crystal; symmetry; method; heat of formation [eV atom⁻¹]
NeSi3O6; R-3m; r²SCAN; -2.7
GeAsH3Br4; P21; r2SCAN+D4; -0.3
ScAlGe; Cmcm; GGA-PBE; -0.6
FeVMoO7; P21/c; r2SCAN+U; -2.0